Computed values

[PBEsol] (001)-oriented scheelite-type UGeO4 surface, slab thickness = 5.5 Å: total magnetic moment per atom = 0.33 Bohr magnetons per atom
[r2SCAN] (10-11)-oriented Zr6Fe7 surface (No. 166), slab thickness = 4.2 Å: total magnetic moment per atom = 0.94 Bohr magnetons per atom
[PBEsol] SrGa5 (P6/mmm), (11-20) surface, 6.8 Å film: E_surf = 0.66 J/m2
[mBEEF] (100)-oriented TiSiNbGe3 surface (No. 5), slab thickness = 8.6 Å: DOS within ~0.2 eV of EF = 0.544 states/eV per atom
[PBEsol] (001)-oriented ZrPtSi2 surface (No. 63), slab thickness = 7.8 Å: vacuum work function = 4.51 eV
[PBEsol] Ag3SF2 (No. 71): enthalpy of formation = -0.67 eV per atom
[r2SCAN] iron(II,III) oxide (Fe3O4) (No. 141), In_{Fe} (6-fold site), 1 in every 12 substituted: DOS within ~0.4 eV of EF = 0.430 states/eV per atom, spin polarisation of the electronic states near the Fermi level = -99.96 %, total spin magnetic moment of the cell = 51 Bohr magnetons, largest on-site spin moment = 3.936 Bohr magnetons
[HSE06] LaPt2Zn2 (I4/mmm), (100) surface, 8.0 Å film: vacuum work function = 3.71 eV
[PBEsol] TaPd2Au (No. 69): bulk elastic modulus = 232 GPa
[PBEsol+DMFT] wurtzite zinc sulfide (No. 186), Rh_{Zn}, 1 in every 18 substituted: max. long-lived d moment (PM state) = 2.285 Bohr magnetons, highest instantaneous on-site magnetic moment of the d electrons = 2.404 Bohr magnetons
[r2SCAN] MnFeAl2 (No. 119), Ga_{Al} (site 2 of 2), 1 in every 18 substituted: substitutional energy = 0.23 eV
[HSE06] NbMo3SSe7 (P3m1), neutral Cu interstitial, 36-atom cell, from the pure elements (remark: doubtful: it includes the strain energy of another functional's geometry): E_f = 0.30 eV
[HSE06] Hf2PtNiSi2 (No. 160): calculated energy band gap = 1.18 eV
[MS1] HfMoSn2Se8, Bi_{Sn} in a sheet, 1 in every 6 substituted (remark: doubtful: it includes the strain energy of another functional's geometry): substitutional energy = 0.03 eV
[r2SCAN] wurtzite silicon carbide: a = 3.074 angstrom, length of lattice vector c = 5.047 angstrom; vs expt.: a = 3.08 Å (2H, approximate value)
[PBEsol] Y2Ni4CuAs3 (P-4m2), neutral Y interstitial, 30-atom cell: DOS within ~0.4 eV of EF = 0.497 states/eV per atom